Calculated properties

1. Pt2Th2Te (I4/mmm, No. 139): PBE magnetic moment per atom 0.0 Bohr magnetons per atom
2. BeHf (Cmcm, No. 63): r2SCAN atomic volume 16 Å³ per atom
3. AlFeRh2 (Fm-3m, No. 225), transition: Curie: PBE linear response, mean field mean-field TC from linear-response exchange parameters 685 K
4. ArZrCl3 (P63/mmc, No. 194): r2SCAN+rVV10 atomic volume 28 Å³ per atom